DFT results

rhombohedral intermetallic Sc4PdZn2In (space group R-3m) by r2SCAN → real dielectric function ε_1(633 nm) 0.90, imaginary part of the relative permittivity at 633 nm 15